Boltzmann equation in PBEsol run on HgCd3Se4 in P-43m, temperature: 300 finished: average fractional linewidth Γ/ω at T = 300 K from the phonon BTE with PBEsol force constants = 2.26 %, coherence fraction κC/κL at 300 K (PBEsol, BTE) = 4.56 %
Boltzmann equation in PBEsol run on Cs2GeO3 in C2/m, temperature: 300 finished: average fractional linewidth Γ/ω at T = 300 K from the phonon BTE with PBEsol force constants = 10.41 %
Boltzmann equation in PBEsol run on Fe2Al2As2O9 in Pbam, temperature: 300 finished: average fractional linewidth Γ/ω at T = 300 K from the phonon BTE with PBEsol force constants = 1.80 %, coherence fraction κC/κL at 300 K (PBEsol, BTE) = 7.00 %
Boltzmann equation in PBEsol run on BaSnGeSbAs in P42, temperature: 300 finished: average fractional linewidth Γ/ω at T = 300 K from the phonon BTE with PBEsol force constants = 4.10 %, coherence fraction κC/κL at 300 K (PBEsol, BTE) = 38.77 %
Boltzmann equation in PBEsol run on LiFe2Rh3O8 in P4332, temperature: 300, grain: 50 finished: average fractional linewidth Γ/ω at T = 300 K from the phonon BTE with PBEsol force constants = 1.57 %, coherence fraction κC/κL at 300 K (PBEsol, BTE) = 2.22 %
Boltzmann equation in PBEsol run on Ag4Mn3O8 in P41212, temperature: 300 finished: average fractional linewidth Γ/ω at T = 300 K from the phonon BTE with PBEsol force constants = 4.05 %, coherence fraction κC/κL at 300 K (PBEsol, BTE) = 60.36 %